Task: estimate the GGA-PBEsol result for F diffusing interstitially in c-boron monoarsenide (path: the lowest for long-range travel, charge -1) (remark: a rival form or path lies close; not checked against measurements).
Answer: volume of migration, defined as +∂E_m/∂p 2.7 Å^3, lowest slope of migration energy vs. tensile biaxial strain in the (001) plane among hop orientations -68 meV/%, rate of change of the diffusion barrier with equibiaxial tensile strain in the (001) plane, highest value over orientations 31 meV/%, lower limit over orientations of the slope of hopping barrier versus tensile strain, uniaxial loading along [110] -135 meV/% and highest change in migration barrier per unit tensile strain over all orientations, uniaxial stress along [110] 68 meV/%

Task: estimate the r²SCAN result for Ga diffusing interstitially in ordered Hf0.5Zr0.5O2 [No. 7] (an ordered alloy, path: the lowest for long-range travel along one line, charge +3) (remark: a rival form or path lies close; not checked against measurements).
Answer: volume of migration, defined as +∂E_m/∂p -2.5 Å^3, strain derivative of the migration barrier for biaxial strain in the (001) plane (tensile positive) 70 meV/% and slope of the hopping barrier versus tensile strain for uniaxial loading along [100] 22 meV/%

Task: estimate the GGA-PBEsol result for Na diffusing interstitially in indium gallium zinc oxide (InGaZnO4) [No. 10] (with its cations ordered, path: the lowest for long-range travel along one line, charge +1) (remark: a rival form or path lies close; not checked against measurements).
Answer: volume of migration, defined as +∂E_m/∂p 5.6 Å^3, strain derivative of the migration barrier for biaxial strain in the (001) plane (tensile positive) 61 meV/% and slope of the hopping barrier versus tensile strain for uniaxial loading along [100] -36 meV/%

Q: What does GGA-PBEsol give for C diffusing interstitially in monoclinic hafnium(IV) oxide (path: the lowest for long-range travel along one line, charge +4) (remark: a rival form or path lies close; not checked against measurements)?
A: The volume of migration, defined as +∂E_m/∂p is -11.3 Å^3, the strain derivative of the migration barrier for biaxial strain in the (001) plane (tensile positive) is -64 meV/% and the slope of the hopping barrier versus tensile strain for uniaxial loading along [100] is 187 meV/%.

Q: What does GGA-PBEsol give for Zn diffusing interstitially in CuAu-I ordered In0.5Ga0.5As (an ordered alloy, path: the lowest for long-range travel within one plane, charge +2) (remark: a rival form or path lies close; not checked against measurements)?
A: The volume of migration, defined as +∂E_m/∂p is -4.2 Å^3, the strain derivative of the migration barrier for biaxial strain in the (001) plane (tensile positive) is 13 meV/%, the minimum strain derivative of the migration barrier over orientations, for tensile strain under uniaxial stress along [100] of the tetragonal cell is 2 meV/% and the highest slope of migration energy versus tensile strain among orientations, uniaxial stress along [100] (tetragonal axes) is 10 meV/%.

Task: estimate the GGA-PBEsol result for Zn migration by the vacancy mechanism in beta-Ga2O3 [C2/m] (path: the lowest for long-range travel along one line, on Ga's site, paired with a vacancy of Ga, charge -4) (remark: the pair may not be bound; a rival form or path lies close; not checked against measurements).
Answer: volume of migration, defined as +∂E_m/∂p 0.4 Å^3, strain derivative of the migration barrier for biaxial strain in the (001) plane (tensile positive) 52 meV/% and slope of the hopping barrier versus tensile strain for uniaxial loading along [100] 98 meV/%

Task: estimate the GGA-PBEsol result for Hf diffusing interstitially in baddeleyite (zirconium(IV) oxide) (path: the lowest for long-range travel along one line, charge +4) (remark: a rival form or path lies close; not checked against measurements).
Answer: volume of migration, defined as +∂E_m/∂p 11.2 Å^3, strain derivative of the migration barrier for biaxial strain in the (001) plane (tensile positive) 76 meV/% and slope of the hopping barrier versus tensile strain for uniaxial loading along [100] -88 meV/%

Task: estimate the HSE result for Cu diffusing interstitially in cubic diamond (carbon) (path: the lowest for long-range travel, charge 0) (remark: a rival form or path lies close; the same calculation in r2SCAN missed its lab check).
Answer: volume of migration, defined as +∂E_m/∂p -1.0 Å^3, lowest slope of migration energy vs. tensile biaxial strain in the (001) plane among hop orientations 34 meV/%, rate of change of the diffusion barrier with equibiaxial tensile strain in the (001) plane, highest value over orientations 61 meV/%, lower limit over orientations of the slope of hopping barrier versus tensile strain, uniaxial loading along [110] -180 meV/% and highest change in migration barrier per unit tensile strain over all orientations, uniaxial stress along [110] 214 meV/%

Q: What does HSE give for Br diffusing interstitially in zinc-blende Si0.5Ge0.5 [No. 216] (an ordered alloy, path: the lowest for long-range travel, charge +1) (remark: a rival form or path lies close; an unconfirmed saddle; not checked against measurements)?
A: The volume of migration, defined as +∂E_m/∂p is 3.7 Å^3, the lowest slope of migration energy vs. tensile biaxial strain in the (001) plane among hop orientations is -65 meV/%, the rate of change of the diffusion barrier with equibiaxial tensile strain in the (001) plane, highest value over orientations is 53 meV/%, the lower limit over orientations of the slope of hopping barrier versus tensile strain, uniaxial loading along [110] is -62 meV/% and the highest change in migration barrier per unit tensile strain over all orientations, uniaxial stress along [110] is 61 meV/%.

Task: estimate the r²SCAN result for the Pd–vacancy pair moving on the Rh sublattice in elemental rhodium (Rh) (path: the lowest for long-range travel) (remark: a rival form or path lies close; the same calculation in PBEsol missed its lab check).
Answer: volume of migration, defined as +∂E_m/∂p 3.0 Å^3, lowest slope of migration energy vs. tensile biaxial strain in the (111) plane among hop orientations -93 meV/%, rate of change of the diffusion barrier with equibiaxial tensile strain in the (111) plane, highest value over orientations -61 meV/%, lower limit over orientations of the slope of hopping barrier versus tensile strain, uniaxial loading along [100] -130 meV/% and highest change in migration barrier per unit tensile strain over all orientations, uniaxial stress along [100] 39 meV/%

Task: estimate the RPBE result for Cr migration by the vacancy mechanism in MnP-type NiSi [Pnma] (path: the lowest for long-range travel along one line, on Ni's site, paired with a vacancy of Ni) (remark: a rival form or path lies close; not checked against measurements).
Answer: volume of migration, defined as +∂E_m/∂p 3.0 Å^3, strain derivative of the migration barrier for biaxial strain in the (001) plane (tensile positive) -163 meV/% and slope of the hopping barrier versus tensile strain for uniaxial loading along [100] -125 meV/%

Q: What does RPBE give for N migration by the interstitial mechanism in C54 TiSi2 [Fddd] (path: the lowest for long-range travel along one line) (remark: a rival form or path lies close; not checked against measurements)?
A: The volume of migration, defined as +∂E_m/∂p is -0.1 Å^3, the strain derivative of the migration barrier for biaxial strain in the (001) plane (tensile positive) is -43 meV/% and the slope of the hopping barrier versus tensile strain for uniaxial loading along [100] is -33 meV/%.